{"formula": "C6H6Cl2N2Pt", "sg": "P2_1/c", "xc": "r2SCAN+rVV10", "NN N–H separation [Å]": 1.03, "NN C–H separation [Å]": 1.08, "NN C–N separation [Å]": 1.29, "NN Pt–N separation [Å]": 1.96, "NN H–Cl separation [Å]": 2.22, "NN Pt–Cl separation [Å]": 2.29}
{"formula": "Y2Ni5Cu5", "sg": "Pmmm", "xc": "r2SCAN", "shortest Ni–Ni bond length [Å]": 2.42, "NN Ni–Cu separation [Å]": 2.43, "NN Y–Ni separation [Å]": 2.80}
{"formula": "Pt8InAl2", "sg": "C2/m", "xc": "r2SCAN", "NN Pt–Al separation [Å]": 2.56, "NN Pt–In separation [Å]": 2.67}
{"formula": "ordered Ba0.5Ca0.5SnO3", "sg": "Pmn2_1", "xc": "r2SCAN", "NN Sn–O separation [Å]": 2.06, "NN Ca–O separation [Å]": 2.44, "NN Ba–O separation [Å]": 2.61}
{"formula": "RbTaCl6", "sg": "C2/c", "xc": "r2SCAN+rVV10", "NN Ta–Cl separation [Å]": 2.35, "NN Rb–Cl separation [Å]": 3.49}
{"formula": "SrMgF4", "sg": "P2_1/c", "xc": "r2SCAN", "NN Mg–F separation [Å]": 1.90, "NN Sr–F separation [Å]": 2.33}
{"formula": "K2CaPaS4", "sg": "P2/m", "xc": "r2SCAN+rVV10", "NN Pa–S separation [Å]": 2.71, "NN Ca–S separation [Å]": 2.85, "NN K–S separation [Å]": 3.13}
{"formula": "V6O5F19", "sg": "P1", "xc": "r2SCAN+U+rVV10", "NN V–O separation [Å]": 1.59, "NN V–F separation [Å]": 1.73}
{"formula": "NiRh6Pt", "sg": "C2/m", "xc": "r2SCAN", "shortest Rh–Rh bond length [Å]": 2.61, "NN Ni–Rh separation [Å]": 2.63, "NN Rh–Pt separation [Å]": 2.69}
{"formula": "Y9AlGe3S21", "sg": "R3", "xc": "r2SCAN", "NN Ge–S separation [Å]": 2.20, "NN Al–S separation [Å]": 2.39, "NN Y–S separation [Å]": 2.64}
{"formula": "La6Sn2CO", "sg": "Fm-3m", "xc": "r2SCAN", "NN La–C separation [Å]": 2.55, "NN La–O separation [Å]": 2.59, "NN La–Sn separation [Å]": 3.63}
{"formula": "La3Ir7Zn2", "sg": "R-3m", "xc": "r2SCAN", "NN Ir–Zn separation [Å]": 2.58, "shortest Ir–Ir bond length [Å]": 2.68, "NN La–Ir separation [Å]": 3.11, "NN La–Zn separation [Å]": 3.16}